First-principles data

Crystal; Space group; Functional; Electronic density of states near the Fermi level (within about 0.2 eV) [states/eV per atom]; Spin polarization P close to the Fermi level [%]; Highest spin magnetic moment among all atomic sites [μB]
Mn₃Co₅Pd₂; No. 156; DFT (r2SCAN); 0.756; -63.30; 3.517